## SiHMe3 adsorbed on α-cristobalite SiO2(101) with 4.9 single silanols per nm², intact molecule, surface coverage 0.61 nm^-2
HSE06-D3//r2SCAN+rVV10 results
remark: the same calculation in r2SCAN+rVV10 missed its lab check
adsorbate binding energy Eb (more negative = stronger binding): -0.49 eV

## formation of the TaCl5⁻ product ion from gas-phase TaCl5(NH3)⁻ by NH3 loss
ωB97M-V//ωB97X-D3(BJ) results
remark: not checked against measurements
E_diss at 0 K: 0.92 eV

## nitrogen-on-oxygen substitutional defect in amorphous indium-gallium-zinc oxide (In:Ga:Zn molar ratio of 3:1:2), on a threefold-coordinated O site with Zn (1.93, 1.94 Å) and In (2.05 Å) neighbors in the pristine host
HISS results
remark: a learned potential made the glass; not checked against measurements, and a related check on crystals missed; a single hole may be bound too weakly; one site in one model
donor ionization energy (+1/0): 1.51 eV
Ec − ε(0/-1): 0.38 eV
ε(+1/0) − Ev: 1.58 eV
acceptor ionization energy (0/-1): 2.72 eV

## wurtzite CoO(0001) with 5.7 bridging OH per nm² (a model of native cobalt oxide), reaction Ru(EtCp)2 → C14H17Ru* + H* (by C-H scission, and then H2O leaves to the gas, taking the surface's OH with it; Ru(EtCp)2 = bis(ethylcyclopentadienyl)ruthenium), 1.40 nm² surface unit cell, gas-phase pressure of 10 Pa
transition-state theory on HSE06-D3(BJ)//r2SCAN+rVV10 results
remark: r2SCAN+rVV10 missed its lab check on sticking probabilities; an approximate top, which may be no true saddle; other bonds change too
activation energy for reaction out of the adsorbed state from the Arrhenius equation at 250 °C: 0.82 eV
log10(k/s⁻¹) from the adsorbed state at 250 °C: 4.9
log10(k_rev/s⁻¹) at 250 °C: 8.4
log10 of the reaction probability at 250 °C: -7.9

## reaction W(N(CH3)2)* + H* → W* + HN(CH3)2* on W(110)
rev-vdW-DF2 results
remark: this method missed its lab check; the saddle is only one stage's, and another may be higher; DFT didn't follow the whole path
transition-state energy relative to the separately adsorbed reactants: 1.22 eV

## gas-phase dissociative electron attachment e⁻ + SiCl3(NEt2) → SiCl2(NEt2)⁻ + Cl
r2SCAN-D4//ωB97X-D3(BJ) results
remark: not checked against measurements
thermodynamic threshold energy at 0 K: 2.54 eV

## gas-phase reaction CoCp(CO)(PF3) → CoCp(PF3) + CO
r2SCAN-D4//PBE0-D3(BJ) results
remark: this method missed its lab check
bond dissociation enthalpy (BDE) at 298 K: 202.8 kJ mol⁻¹

## perovskite-phase SrTiO3 with 2 indium substituted for titanium and 1 oxygen vacancy for every 8 formula units, lowest-energy configuration found, zero stress, space group P1, pseudocubic axes with a ≤ b ≤ c
LDA results
remark: not checked against measurements; the cell is polar, so this may be a frozen ferroelectric's response; omits the quantum motion that keeps real SrTiO3 non-polar; includes local shifts around the defects
formal-charge ionic polarization: 9.9 μC/cm²

## overlayer of zirconium adatoms on the ZrSi2(021) slab terminated by Si (bulk axes c < a < b), periodic surface cell of 0.92 square nanometres
rev-vdW-DF2 results
remark: not checked against measurements; the surface itself rearranges; may be far too high, as forms that rebuild the surface were set aside
E_f per adsorbate at 14.2 nm⁻² (average, referenced to bulk Zr): 0.07 eV

## 4H-SiC (space group P6_3mc, hexagonal), O_i–Ti_Si, 4H polytype, charge state 0, point group Cs
PBEsol at r2SCAN's lattice results
remark: the structure may be metastable in r2SCAN
O–C bond length at the defect: 1.398 Å

## clean (-111)-oriented monoclinic ZrO2 surface, surface O atom (bonded to 2 Zr, and to Al of the adsorbate; 0.1 Å above the adsorbate-free surface's top heavy atom; one of 2 alike) beside reacted AlCl3 (split into AlCl2 (on O and Zr) and Cl (on Zr)), adsorbate coverage of 0.75 per nm²
r2SCAN ΔSCF on r2SCAN+rVV10 geometries results
remark: its lab check passed, but had no case like this; other products may be lower
BE(O 1s) relative to E_vac of the surface prior to adsorption (single-line experimental calibration): 535.40 eV
binding energy offset of the oxygen 1s photoemission peak from the substrate's own peak: 0.26 eV
initial-state part of BE(O 1s) − BE(substrate O 1s): -0.24 eV
final-state contribution to the O 1s core-level shift relative to the substrate peak: 0.50 eV

## gaseous MoOCl, name: chlorooxomolybdenum
ωB97M-V without VV10//ωB97X-D3(BJ) results
total dipole moment: 1.63 D

## gaseous GeHF⁺, doublet, cation of: fluorogermylene
ωB97X-D3(BJ) results
zero-point vibrational energy (ZPVE): 0.192 eV

## IrH(PF3)* decomposition to IrH* + PF3* on an Si-terminated IrSi(011) slab with axes labelled so that b < a < c
harmonic transition-state theory on r2SCAN+rVV10//rev-vdW-DF2 results
remark: the same calculation in rev-vdW-DF2 missed its lab check on barriers; a much lower path may exist; only an estimate, as no saddle converged
log10 of the forward rate constant in s⁻¹ at 200 °C: -9.2
log10 of the forward rate constant in s⁻¹ at 300 °C: -5.4
log10 of the forward rate constant in s⁻¹ at 400 °C: -2.7
log10(k_rev/s⁻¹) at 300 °C, per site at unit coverages: 4.2

## defect complex V_O + 2 H near the heterointerface of an amorphous Al2O3 film on amorphous InGa3Zn2O8, distance from interface 1 into the amorphous Al2O3: 0.7 Å
HSE06 results
remark: one site in one model; the passivant doesn't stay bonded at the defect
net spin magnetic moment in charge state +4: 0.00 Bohr magnetons

## an extra K atom in amorphous TiSi2O6, charge +1, Fermi level at mid-gap, mean over cells' lowest sites
r²SCAN results
remark: not checked against measurements; a learned potential made the glass
solution energy referenced to bulk K: -3.65 eV
dissolution energy with respect to a free K atom: -4.49 eV